Compound, Space group, Case, Theory, Remark, Result, measured
VPtSi, F-43m, "(110) surface, 4.1 Å film", PBEsol, -, average nearest-neighbor distance 2.391 angstrom; extent of the slab's atomic coordinates along the surface normal 2.037 angstrom; smallest interatomic separation 2.372 angstrom, -
TiAs(112̄0) slab, P6₃/mmc, film 9.0 angstroms in thickness, r2SCAN, -, work function 4.2 eV, -
2H-SiC(101̄0) slab, P6₃mc, "film thickness: 8.0 Å, termination: H", HSE06@PBE, -, valence band maximum below the vacuum level 5.6 eV, -
CoAl, -, "(100)-oriented film, around 8 Å in thickness, indices relative to the ordered structure's axes, outermost Al exchanged for Ge", PBE, -, work function 4.5 eV, -
Nb(311) slab, -, film 5.5 angstroms in thickness, LDA (VWN), doubtful: it includes the strain energy of another functional's geometry, surface energy γ 2.9 J/m2, "Nb (Im-3m): mean surface energy = 2.1 J/m² (high temperature, near melting point)"
ordered Sn₀.₂₅Si₀.₅Ge₀.₂₅, P3m1, -, PBE+SOC, -, mean atomic volume 25 A^3/atom, -
wurtzite GaSb, P6₃mc, -, LDA, doubtful: it includes the strain energy of another functional's geometry, formation energy per atom -0.1 eV atom⁻¹, GaSb (F-43m): formation enthalpy = -43.9 kJ/mol (298 K)
As₄P₃I₃, -, 2D sheet, PBEsol, doubtful, valence band maximum below the vacuum level 5.1 eV, -
IrPdSi₂(100) slab, Pmn2₁, film 5.2 angstroms in thickness, PBE, -, work function 4.8 eV, -
Laves phase KBi₂, -, "neutral interstitial oxygen atom, simulation box of 24 atoms", PBE, "doubtful: the k-mesh, or the interpolation on it, may be too coarse", N(E) within ~0.4 eV of EF 0.332 states/eV per atom, -
alpha-CuInSe₂(110) slab, -, film 8.3 angstroms in thickness, PET-OMAD-S (machine-learned potential), -, surface energy γ 0.4 J/m2, -
ordered Ga₀.₂Al₀.₈As(010) slab, Cm, film 6.0 angstroms in thickness, PBE, doubtful: it includes the strain energy of another functional's geometry, surface energy γ 0.7 J/m2, -
alpha-Zr(101̄0) slab, P6₃/mmc, film 16.5 angstroms in thickness, PBEsol, -, work function 3.9 eV, Zr (P63/mmc): work function = 4 eV (approximate mid-value of reported values)
YGaAl2N4, C2/m, "(010) surface, 6.1 Å film", LDA, doubtful: it includes the strain energy of another functional's geometry, surface energy γ 2.1 J/m2, -
LaZnSbO(100) slab, P4/nmm, film 4.2 angstroms in thickness, PBEsol, -, valence band maximum below the vacuum level 3.6 eV, -
CuAu-ordered In₀.₅Ga₀.₅Sb, -, "neutral antimony-site vacancy, simulation box of 32 atoms", PBE, -, average outward movement of the atoms coordinating the defect site -0.085 angstrom; maximum atomic displacement in the host lattice 0.709 angstrom, -
HfTe₃, P2₁/m, "2D sheet, 3L", PBEsol, -, work function 4.7 eV, -
LiMg₂Ga(110) slab, Fm3̄m, film 9.2 angstroms in thickness, PBEsol, doubtful, N(E) within ~0.2 eV of EF 0.302 states/eV per atom, -
theta-Al₂O₃(100) slab, C2/m, film 17.4 angstroms in thickness, PBE, -, valence band maximum below the vacuum level 6.8 eV, -
GeSiCSn, P3m1, -, PBE, -, mean atomic volume 19 A^3/atom, -
Sb₂STe₂, R3m, "2D sheet, 1L nanosheet", PBE+D3(BJ), -, average nearest-neighbor distance 2.897 angstrom; out-of-plane distance between the outermost atoms 7.159 angstrom; unit-cell parameter a 4.115 angstrom, -
ordered CdS₀.₅Se₀.₅, R3m, "phosphorus-on-sulfur substitution, 1 out of 7", PBE, "doubtful: the moment doesn't fit the electron count, so bands are partly filled on this k-mesh", net spin magnetization integrated over the cell 0.773 Bohr magnetons; largest atomic spin magnetic moment 0.262 Bohr magnetons, -
Ca2TiNbO6, P4/mmm, -, PBE, -, N(E) within ~0.4 eV of EF 0.203 states/eV per atom, -
wolframite-type InTaO₄, -, "neutral oxygen-site vacancy (next to 1 In and 2 Ta), simulation box of 24 atoms", HSE06@PBE, -, calculated widest band gap in the vicinity of the Fermi level 3.226 eV; calculated ε(lowest unoccupied) − ε(highest occupied) 3.226 eV, -